When the aqueous conversion of [Cd(C6H6O7)(H2O)3] (distorted octahedral, singlet, ligand bound by 1 alcohol OH and 2 carboxyl O, protonated at carboxyl O and coordinated alcohol O) to [Cd(C6H6O7)(H2O)4] (octahedral, singlet, ligand bound by 2 carboxyl O, protonated at alcohol O and carboxyl O) (balanced by liquid water; ligand, in any protonation state: citrate) is calculated with r2SCAN-D4/SMD//B3LYP-D4 with no outer waters (remark: not checked against measurements), the standard Gibbs energy change at 25 °C is 11.3 kJ mol⁻¹.

We ran r2SCAN ΔSCF on r2SCAN+rVV10 geometries on a Si atom (in Cl2HSi; bonded to H and 2 Cl, and to N of the surface) of reacted SiHCl3 (split into Cl2HSi (on Al and N) and Cl (on Al)) on clean AlN(10-10) (coverage 1.08 per nm²) (remark: not checked against measurements; other products may be lower) and found that its ΔBE(Si 2p3/2) vs. Si bonded to H and 3 Cl in SiHCl3(g) is -1.99 eV, its initial-state part of the Si 2p3/2 BE shift, referenced to Si bonded to H and 3 Cl in gaseous SiHCl3 is -0.58 eV and its final-state effect on the Si 2p3/2 BE shift, referenced to Si bonded to H and 3 Cl in the gas-phase SiHCl3 molecule is -1.41 eV.

When one Cl atom replacing one O atom in a-InGaZnO4 at a reduced density of 4.75 g/cm³ (at an O site originally bonded to Ga at 1.83 Å, Zn at 2.00 Å, In at 2.06 Å) is calculated with HISS (remark: a learned potential made the glass; not checked against measurements; one site in one model), the Fermi level, counted upwards from the conduction band minimum, at which the ion takes two electrons and parts into a neutral O vacancy and a distant ion (charge +1) is -0.17 eV.

When the reaction TiCl4 → TiCl3* + Cl* (dissociative adsorption) on clean β-Ga2O3(010) (1.37 nm² cell) is calculated with r2SCAN+rVV10 (remark: other bonds change too; the saddle covers only a later part of the step), the ΔZPE‡ from the initial state of the path is 0.00 eV and the zero-point vibrational energy (ZPVE) correction to the TS energy, relative to the separated reactants is 0.04 eV.

We ran r2SCAN meta-GGA on the P_C–Cl_C complex in 4H-SiC (4H polytype, charge 0, on the C site with 4 Si at 1.88 to 1.90 Å and the C site with 4 Si at 1.89 Å) and found that its C Bader charge (mean of 4 atoms, 4.1 Å from defect centre) is -2.74 e and its C Bader charge (mean of 2 atoms, 4.5 Å from defect centre) is -2.75 e.

We ran rev-vdW-DF2 on r2SCAN+rVV10 geometries on the reaction Si-O + H2S → Si-SH + H-O of one molecule with one Si-O bond in OSG (SiCOH) with one methyl group per three Si atoms (modeled as Si30C10O55H30) (at one 1.62 Å bond picked for a low transition state, with the attacked Si bonded to 4 O, and the leaving O to 2 Si at an angle of 122° to the bond) (remark: the same calculation in r2SCAN+rVV10 missed its lab check on reaction energies; the glass is a bond-switching model) and found that its Δ_rE relative to the infinitely separated molecule and glass, negative if exoergic is 0.49 eV.

When the band of the bend of OH bonded to two Al (mixed with the rock of CH3 bonded to Si; the lower in wavenumber of 2 such; 2 modes per cell) at the reacting site before the step O-H* + O-SiMe2(NMe2)* → (O)2SiMe2* + HNMe2 (earlier: SiMe2(NMe2)2 binds at O-H and loses NMe2 as HNMe2) on hydroxyl-covered (0001) face of alpha-Al2O3 with 15.3 bridged OH groups/nm² (1.4 nm² cell) is calculated with rev-vdW-DF2 (remark: not checked against measurements), the IR intensity per cell with the field normal to the surface is 19 km/mol.

We ran r2SCAN meta-GGA on P substituting for As at the Ga core of the Lomer edge dislocation in GaAs in #216 (Burgers vector 1/2⟨110⟩, line along ⟨110⟩, glide plane (001), core structure: 5/7 ring, one defect per 16.0 Å of line) (remark: this method missed its lab check in Si; the clean dislocation would itself be charged; the crystal between the cell's cores is strongly sheared) and found that its E_b to the dislocation (q = 0, E_b > 0 attractive) is 0.20 eV.

We ran PBE0-D3(BJ)/SMD//B3LYP-D4 on the aqueous cleavage of the Si-Si bond of Si(OH)-Si at a corner of a ten-atom cage cut from silicon and capped with H, as on a (111) face (a cluster model of silicon) by OH⁻ (3 further explicit waters, etchant at 1 mol/L, associative path) (remark: this method missed its lab check) and found that its ΔG‡ at 25 °C (maximum rise in G from the reactants or any prior minimum) is 64.9 kJ mol⁻¹ and its log10 k (Eyring, per bond, k in s⁻¹, 25 °C, 1 M etchant) is 1.4.

When N-on-O substitutional defect near the amorphous Al2O3/amorphous InGaZnO4 heterointerface (1.8 Å into the amorphous InGaZnO4 from interface 2, at a site bonded to 2 In + 2 Zn, Fermi level at the VBM of amorphous InGaZnO4, against N2 molecules and O2 molecules) is calculated with r2SCAN meta-GGA (remark: one site in one model; includes a wider rearrangement of the stack; not converged with the cell's size; an unsure charge correction; not checked against measurements), the formation energy of the +5 charge state is -1.43 eV, the formation energy of the +4 charge state is -0.33 eV and the formation energy of the +3 charge state is 1.43 eV.

We ran TASK on an interfacial N dangling bond backed by three Ga, with F added, in Si3N4 on the polar faces of GaN (1.1 Å into the GaN from interface 2, the N face, (000-1), of GaN against Si3N4) (remark: one site in one model; a lower structure may be missing; the passivant doesn't stay bonded at the defect; the defect moves or rebonds away from this site; the same calculation in HSE06 missed its lab check) and found that its ε(0/-1) − E_VBM, GaN is 1.31 eV and its ε(-1/-2) − E_VBM, GaN is 1.55 eV.

We ran HISS on the point defect Se_O in monoclinic ZrO2 in #14 (on the O site with 3 Zr neighbours at a mean 2.09 Å, net spin 0 μB at charge +2 and 1 μB at charge +1, in a metastable form at charge +2) (remark: it has rearranged away from the named sites; one charge is never the lowest (negative U); such values missed their lab check) and found that its vertical PL energy, conduction band electron captured by the defect at q = +2 is 0.77 eV and its vertical photoionisation energy for electron release from charge state +1 is 5.07 eV.

We ran HSE06 ΔSCF on r2SCAN geometries on an O atom (of a hydroxyl; neighbours Zn at 1.94 Å (which has 5 O), Zn at 1.97 Å (5 O); H at 0.966 Å; 0.97 Å from the defect) at interstitial H (charge -1; as a hydroxyl; nearest metals Zn at 2.3 Å, Zn at 2.4 Å, Ga at 2.7 Å, Zn at 2.9 Å and Ga at 3.0 Å) in amorphous indium gallium zinc oxide with an atomic ratio of In:Ga:Zn = 2:1:3 (remark: a learned potential made the glass; it may ionize in a larger cell; metals trap two of the electrons, and in HSE06 such forms are almost never as stable as charge +1; without the cell's charged background, about 0.2 eV higher per unit of positive charge) and found that its core-electron binding energy shift ΔCEBE of O 1s from the O mean in the defect-free film is 0.56 eV.

We ran r2SCAN+rVV10 on rescaled r2SCAN geometries on Cl trapped at a vacancy of V in V2AlC in P63/mmc (Cl next to 3 V, one Al atom moved from its own site to a site of V, including the vacancy's formation, Cl taken from HCl with release of H2, removed V referred to the pure element) (remark: not checked against measurements) and found that its E_sol (no ZPE) is 4.30 eV and its energy of solution corrected for zero-point vibrations using r2SCAN frequencies is 4.30 eV.

When a loss peak (mostly the N-H stretch of weakly hydrogen-bonded NH bonded to three Ga) in the infrared difference spectrum (after less before, reacting groups only, field normal to the surface, 20 cm-1 line width) of the step N-H* + SiMe3(NMe2) → N-SiMe3* + HNMe2 on GaN(10-10) fully covered with Ga–NH2 and N–H groups (one adsorbate per top-layer Ga or N) (1.0 nm² cell) is calculated with r2SCAN+rVV10 (remark: not checked against measurements; the product may have lower forms), the integrated IR intensity of a single line as high as the loss peak, per cell is 9.6 km/mol.

We ran HSE06 hybrid DFT on an O vacancy near the interface of GeO2 on Ge(001) (0.9 Å into the amorphous GeO2 from interface 2, at a site bonded to 2 Ge) (remark: one site in one model; one charge is only metastable; this method missed its lab check) and found that its (0/-2) charge transition level above the VBM of amorphous GeO2 is 4.51 eV and its (0/-2) charge transition level below the CBM of amorphous GeO2 is 0.67 eV.

We ran PBE0-D3(BJ)//ωB97X-D3(BJ) on the formation of Cl⁻ and neutral WOCl3(thf) by DEA to WOCl4(thf) in the gas phase (thf: tetrahydrofuran) (remark: not checked against measurements) and found that its thermochemical threshold at 0 K is -0.92 eV.

When near-interfacial O_i defect in an a-HfO2/a-In2O3 stack (2.3 Å into the amorphous In2O3 from interface 2, bonded to 1 In + 1 O at charge +2, bonded to 3 In at charge -2) is calculated with HSE06 hybrid DFT (remark: one site in one model; the glass itself may hold the carrier; not converged with the cell's size; this method missed its lab check), the (+2/+1) charge transition level above the VBM of amorphous In2O3 is 1.05 eV, the (+2/+1) charge transition level below the CBM of amorphous In2O3 is 0.98 eV, the (+2/+1) charge transition level above the VBM of amorphous HfO2 is 1.09 eV, the (+2/+1) charge transition level below the CBM of amorphous HfO2 is 4.46 eV, the (+1/0) charge transition level above the VBM of amorphous In2O3 is 1.41 eV and the (+1/0) charge transition level below the CBM of amorphous In2O3 is 0.63 eV.

When NiCl surface species on a NiAl(100) slab with aluminum termination is calculated with optB88-vdW//rev-vdW-DF2 (remark: the same calculation in rev-vdW-DF2 missed its lab check), the formation energy, ΔE_form, using solid Ni, HCl gas and H2 gas as references is -2.34 eV.

We ran DFT (PBEsol) on the band of the scissor of BH2 bonded to two Si (one mode per cell) at the reacting site after the step BH3(g) → BH2* + H* (at neighbouring atoms of two dimers in one row (bare Si and bare Si)) on otherwise H-covered Si(001)-2×1 (2.4 nm² cell) (remark: not checked against measurements; the product may have lower forms; rough, from few k-points) and found that its per-cell infrared absorption intensity summed over x and y in the surface plane is 110 km/mol.

We ran r2SCAN meta-GGA on Si_i migration in rhombohedral AlLaO3 (path: the lowest for long-range travel, charge +4) (remark: rough, as the host's stress is far from linear; depends on the cell's size; a rival form or path lies close; it may have changed its form; not checked against measurements) and found that its diffusion barrier for the most favourable orientation under uniaxial [100] loading, strain +1% is 1.174 eV.

We ran HSE06 hybrid DFT on Sb on Si's site in Si2N2O in Cmc21 (net spin 0 μB at charge -1 and 1 μB at charge -2) (remark: one charge is never the lowest (negative U); the same atoms are lower as another defect; such barriers missed their lab check, and real ones can be far lower) and found that its electron capture barrier E_b (classical, CCD, initial charge state q = -1) is 0.19 eV and its non-radiative electron-capture barrier by Marcus theory, starting from charge state -1 is 0.11 eV.

We ran rev-vdW-DF2 on SiH2CH3 adsorbed on Si-terminated Mo3Si(110) precovered with 11.1 C per nm² (1.35 nm² cell) (remark: the surface itself rearranges; the layer rearranges into a lower form than its reference; may include a further rebuilding of the surface) and found that its Bader charge on the adsorbate (net) is 0.21 e, its ΔΦ (after minus before adsorption) is -0.26 eV and its harmonic ν_max of the adsorbate is 3023 1/cm.

When CH3C(CH3)OH/Pt(111) is calculated with rev-vdW-DF2 (remark: this method missed its lab check), the formation energy referenced to gas-phase CH4, H2O and H2 is 1.60 eV.

We ran r2SCAN with half a core hole on an O atom (neighbours Zn at 2.06 Å (which has 5 O), In at 2.10 Å (5 O), In at 2.17 Å (6 O), In at 2.19 Å (6 O)) in amorphous indium gallium zinc oxide with an atomic ratio of In:Ga:Zn = 10:1:1 (defect-free, quenched sample 5, 1 eV broadening, energy scale calibrated to ZnO's measured peak) (remark: such values missed their lab check; a learned potential made the glass) and found that its O K-edge XANES onset energy at σ = 0.25 Mb is 531.56 eV, its center of gravity of the O K-edge absorption from 528 to 548 eV is 538.68 eV, its position of the 1st of 3 absorption peaks at the O K edge is 533.8 eV, its hν at the 2nd of 3 O K-edge absorption maxima is 538.0 eV and its energy of the 3rd of 3 peaks in the O K-edge XAS spectrum is 542.0 eV.

When InGaZnO4 in the R3m structure with 11.1% As occupancy of the In positions (dopant density 1.4×10²¹ cm⁻³) (crystal with Ga and Zn in separate layers, periodic array of neutral dopants, at the undoped r2SCAN lattice, site symmetry m, no spin-orbit coupling) is calculated with r2SCAN meta-GGA (remark: not checked against measurements; another form is close in energy, and other methods may prefer it; the conduction band edge is ill-defined), the shift with doping of the lowest-lying state of the split conduction band minimum (CBM) is -1.189 eV, the unfolded spectral weight of the lowest component of the split conduction band minimum is 30 %, the doping-induced shift of the second-lowest level of the split conduction band edge is 0.437 eV and the spectral weight of the first excited sublevel of the split conduction band minimum (CBM) is 67 %.

We ran DFT (PBEsol) on a periodically ordered alloy containing 1 Al_W per 16 W lattice sites in W in #229 (neutral W15Al cell of symmetry Pm-3m, in tension along [100], other stresses relaxed) (remark: not checked against measurements; earlier instabilities weren't tested) and found that its tensile σ_ideal (first true-stress peak) is 25.7 GPa, its engineering strain corresponding to the ideal tensile strength is 13.7 % and its relative change in ideal tensile strength (ITS) compared with the undoped material is -13.8 %.

When Zr impurity in TiSi in #62 (rich limits set by the pure elements or spontaneous vacancies, ignoring other compounds) is calculated with optB86b-vdW on r2SCAN geometries (remark: the same calculation in r2SCAN missed its lab check), the Q (V_Ti mechanism, equilibrium, Ti-rich, from the most stable site) is 6.62 eV and the Si-rich equilibrium activation enthalpy of diffusion via V_Ti, with its most stable site as the zero of energy is 5.07 eV.

When the reaction Hf-O + HCl → Hf-Cl + H-O of one molecule with one Hf-O bond in Hf2Si2O5N2 with an amorphous structure (at one 2.24 Å bond picked for a low transition state, with the attacked Hf bonded to 3 O and 2 N, and the leaving O to 1 Si and 2 Hf at angles of 110° and 112° to the bond) is calculated with r2SCAN on r2SCAN+rVV10 geometries (remark: the same calculation in r2SCAN+rVV10 missed its lab check on reaction energies; a learned potential made the glass; other bonds change too; the search is unsure in glasses with a metal; the molecule falls apart with no barrier; the attacked bond doesn't fully break; includes a lasting rearrangement of the glass), the Δ_rE relative to the infinitely separated molecule and glass, negative if exoergic is -0.27 eV.

When an O atom (of a hydroxyl; neighbours Ga at 2.02 Å (which has 5 O), Ga at 2.15 Å (5 O), In at 2.32 Å (6 O); H at 0.991 Å; 0.99 Å from the defect) at interstitial H (charge +1; as a hydroxyl; nearest metals Ga at 2.5 Å, Ga at 2.6 Å, In at 2.8 Å, Ga at 2.8 Å and Ga at 2.8 Å) in amorphous ternary oxide containing indium and gallium in a mole ratio of 1 to 5 is calculated with LAK with a full core hole on r2SCAN geometries (remark: such values missed their lab check; a learned potential made the glass; includes a lasting rearrangement of the glass), the O K-edge absorption onset shift relative to the same atom without the defect is 1.74 eV and the shift in the center of gravity of the O K-edge absorption relative to the same atom without the defect is 0.57 eV.

When the reaction SiCl4* → SiCl3* + Cl* on Si-terminated tetragonal MoSi2(112) precovered with 3.6 (Cp) per nm² (1.65 nm² cell) is calculated with rev-vdW-DF2 (remark: the barrier may be too high, as the path starts above the reactants' lowest state; the layer rearranges into a higher form than its reference, and a lower one may exist; the search may have missed a lower arrangement of the layer; the saddle is mainly another motion than the bond's breaking), the d_TS(Si-Cl), breaking bond is 2.10 Å, the imaginary frequency of the transition state (magnitude, rigid slab) is 97 1/cm, the Q_ads^TS (Bader, net) is -0.37 e and the zero-point vibrational energy correction to the forward reaction barrier is -0.02 eV.

When the gas-phase dissociative electron attachment e⁻ + Ge(dmae)2 → Ge(dmae) + dmae⁻ (dmae: 2-dimethylaminoethoxo) is calculated with ωB97M-V//ωB97X-D3(BJ) (remark: not checked against measurements), the thermochemical threshold at 0 K is 2.41 eV.